First-principles data

K2InFeF6 (Fm-3m)
functional: PBE+U
energy of formation: -2.7 eV per atom

In4AsSb3 (P-4m2)
functional: PBEsol+D3(BJ)
remark: doubtful: it includes the strain energy of another functional's geometry
energy of formation: 0.0 eV per atom

Ge2Ga2Te5 (No. 164)
functional: MACE-MPA-0 (machine-learned potential)
remark: doubtful: it includes the strain energy of another functional's geometry
energy of formation: -0.2 eV per atom

ordered InTe0.5Se0.5 (No. 8), Cm-ordered, unlike-pair fraction 48%
functional: PBE+D3
remark: doubtful: it includes the strain energy of another functional's geometry
energy of formation: -0.4 eV per atom